Calculated properties

An O atom (bonded to 3 In; 3.15 Å from the defect) at interstitial H (charge -1; as H on metal; nearest metals In at 1.8 Å, In at 2.2 Å, Zn at 2.8 Å, In at 3.2 Å and Ga at 3.4 Å) in amorphous mixed oxide of indium, gallium and zinc in the atomic proportions 3:2:1 was studied in r²SCAN (remark: not checked against measurements; a learned potential made the glass; usually not the lowest form at this charge; without the cell's charged background, about 0.2 eV higher per unit of positive charge; with the core hole its sign may differ), where its initial-state O 1s binding-energy shift (relative to its element's mean in the defect-free film) equals -0.92 eV and its initial-state O 1s binding-energy shift (relative to the same atom without the defect) equals -0.31 eV. An In atom (bonded to 5 O; to 6 O without the defect; 2.18 Å from the defect) at an O vacancy (charge +2; the missing O was bonded to 2 In and 2 Zn; nearest metals Zn at 2.1 Å, In at 2.2 Å, In at 2.6 Å, Zn at 2.8 Å and Zn at 3.1 Å) in amorphous mixed oxide of indium, gallium and zinc in the atomic proportions 5:1:6 was studied in HSE06 on r²SCAN geometries (remark: such values missed their lab check, which had only other elements; a learned potential made the glass), where its quadrupole coupling C_Q of ¹¹⁵In equals 101 MHz. One impact of a neutral 35 eV Ar atom on clean Si<sub>0.5</sub>Ge<sub>0.5</sub>(100)-p(2×2) surface with buckled dimers (projectile launched perpendicular to the surface, aimed to miss top-layer germanium by 0.80 Å and germanium 1.5 Å deep by 1.81 Å, 0 K substrate, depths taken from the highest host atom, negative above it) was studied in r²SCAN molecular dynamics (remark: one trajectory, not a mean), where its depth of the projectile (at 1 fs) equals -3.77 Å, its depth of the projectile (at 6 fs) equals -3.12 Å, its depth of the projectile (at 11 fs) equals -2.47 Å, its depth of the projectile (at 16.2 fs) equals -1.82 Å, its depth of the projectile (at 21.8 fs) equals -1.19 Å and its depth of the projectile (at 23.1 fs) equals -1.07 Å. Ga-site Mn paired with N-site S in wurtzite gallium nitride (space group P6<sub>3</sub>mc) (charge +1, spin 2, about Cs symmetry, nucleus: S with 3 Ga at 2.24 to 2.26 Å and 1 Mn at 2.34 Å, part of the defect, 2.34 Å from the atom with the most spin) was studied in PBEsol on HSE06 geometries, where its quadrupole coupling eQVzz/h of ³³S equals 3.72 MHz and its net spin on the atom (in its Voronoi cell) equals 0.093 electrons. the gas-phase protolysis Si(CH3)3(N(CH3)2) + CH3SH → Si(CH3)2(N(CH3)2)(SCH3) + CH4 was studied in transition-state theory with Eckart tunneling on ωB97M-V//ωB97X-D3(BJ) (remark: this method missed its lab check on rates), where its log10 of the rate constant in cm³ molecule⁻¹ s⁻¹ (100 °C, high-pressure limit) equals -44.2, its log10 of the rate constant in cm³ molecule⁻¹ s⁻¹ (200 °C, high-pressure limit) equals -38.1, its log10 of the rate constant in cm³ molecule⁻¹ s⁻¹ (300 °C, high-pressure limit) equals -34.1 and its log10 of the rate constant in cm³ molecule⁻¹ s⁻¹ (400 °C, high-pressure limit) equals -31.3. Within r²SCAN+rVV10, a surface Pt atom (bonded to H and 9 Pt; level with the adsorbate-free surface's top heavy atom; one of 3 alike) beside adsorbed atomic H on uncovered (111) face of platinum (surface coverage 0.94 nm⁻²) is found to have a bond length Pt-H of 1.85 Å, a shortest bond length Pt-Pt of 2.74 Å and a longest bond length Pt-Pt of 2.85 Å. Within ωB97M-V//ωB97X-D3(BJ), the pre-reaction complex of the gas-phase insertion RhCl(PF3)2 + SiCl2 → Rh(SiCl3)(PF3)2 (in the singlet electronic state) (remark: not checked against measurements) is found to have an enthalpy at 298 K relative to the separated reactants of -137.4 kJ/mol. Within r²SCAN, a Zn atom (bonded to 4 O; 3.51 Å from the defect) at an O vacancy (charge 0; the missing O was bonded to 1 In and 3 Zn; nearest metals Zn at 1.5 Å, Zn at 2.0 Å, Zn at 2.4 Å, In at 2.5 Å and Zn at 3.1 Å) in amorphous In-Zn oxide (In:Zn = 1:5) (remark: not checked against measurements; a learned potential made the glass; with the core hole its sign may differ) is found to have an initial-state Zn 1s binding-energy shift (relative to its element's mean in the defect-free film) of -0.12 eV and an initial-state Zn 1s binding-energy shift (relative to the same atom without the defect) of 0.05 eV. An O atom (bonded to 1 In, 1 Ga and 2 Zn; 3.59 Å from the defect) at interstitial H (charge -1; as H on metal; nearest metals In at 1.8 Å, Ga at 1.9 Å, Zn at 2.5 Å, Zn at 3.2 Å and In at 3.3 Å) in amorphous In-Ga-Zn oxide (In:Ga:Zn = 2:1:3) was studied in r²SCAN (remark: not checked against measurements; a learned potential made the glass; usually not the lowest form at this charge; includes a lasting rearrangement of the glass; without the cell's charged background, about 0.2 eV higher per unit of positive charge; with the core hole its sign may differ), where its initial-state O 1s binding-energy shift (relative to its element's mean in the defect-free film) equals -0.14 eV and its initial-state O 1s binding-energy shift (relative to the same atom without the defect) equals -0.05 eV. gaseous Cu(acac)(SMe2) (name: (acetylacetonato)(dimethyl sulfide)copper) was studied in binary-encounter-Bethe (BEB) theory on Hartree-Fock orbitals with an ωB97M-V threshold (remark: not checked against measurements; its ionization threshold is unsure), where its total electron-impact ionization cross section at 8 eV equals 0.0659 Å² and its total electron-impact ionization cross section at 10 eV equals 0.605 Å². Within rev-vdW-DF2, the band of the bend of OH bonded to two Al and Zn (the 3rd highest in wavenumber of 3 such; 2 modes per cell) at the reacting site after the step O-SiMe3* + ZnEt2 → O-ZnEt* + SiMe3Et (earlier: SiMe3(NMe2) binds at O-H and loses NMe2 as HNMe2) on hydroxylated α-Al2O3(0001), with 15.3 bridging OH per nm² (1.4 nm² cell) (remark: such values missed their lab check in r2SCAN+rVV10; the product may have lower forms) is found to have a harmonic wavenumber (intensity-weighted mean) of 863 cm-1. Within ωB97X-D3(BJ), WO<sub>2</sub>Cl<sub>2</sub> + GeH<sub>3</sub> → WO<sub>2</sub>Cl + GeH<sub>3</sub>Cl (abstraction, gas phase) is found to have a W-Cl distance (reacting bond in the first reactant) of 2.25 Å, a W-Cl Mayer bond order (reacting bond in the first reactant) of 1.09 and a Hirshfeld charge on the W in the first reactant of 0.78 e.